First-principles data

ScRuGa3 (Pm-3m), Cd substituting for Ga (14-fold site), 1 in 18 by GGA-PBEsol → substitution energy 0.25 eV
α-SnO (P4/nmm), Mo substituting for Sn, 1 in 16 by r²SCAN (remark: doubtful: it includes the strain energy of another functional's geometry) → substitution energy 1.96 eV
Sc10Sb3Te3 (P-62m, hexagonal), iodine incorporated on the tellurium sublattice, 1-in-6 replacement by r2SCAN+SOC → substitution energy 1.60 eV
Nb5Ge3 (Fmmm), Ir substituting for Ge (10-fold site), 1 in 12 by r2SCAN+SOC (remark: doubtful: it includes the strain energy of another functional's geometry) → substitution energy 0.62 eV
silica (I-42d, tetragonal), magnesium incorporated on the silicon sublattice, 1-in-16 replacement by PBEsol+D3(BJ) (remark: doubtful: it includes the strain energy of another functional's geometry) → substitution energy 7.11 eV
NbTiCN (I41md, tetragonal), antimony incorporated on the niobium sublattice, 1-in-8 replacement by HSE → substitution energy 6.77 eV
CaCs2Cl2I2 (I4/mmm, tetragonal), tellurium incorporated on the iodine sublattice, 1-in-10 replacement by SevenNet-0 (machine-learned potential) → substitution energy 1.93 eV
AgScNa2F6 (R3, rhombohedral), chlorine incorporated on the fluorine sublattice (4-fold site), 1-in-24 replacement by r²SCAN → substitution energy 2.27 eV